Calculated properties

Task: estimate the LDA (VWN) result for 2H-niobium disulfide (remark: doubtful: it includes the strain energy of another functional's geometry).
Answer: energy relative to the R3m structure 4.36 meV/atom

Task: estimate the GFN1-xTB (tight binding) result for B1 indium nitride.
Answer: energy relative to the R3m structure 131.3 meV/atom

Task: estimate the PBEsol result for 6H-silicon carbide (P63mc) (started as P63mc (form 2)).
Answer: energy relative to the R3m structure -0.81 meV/atom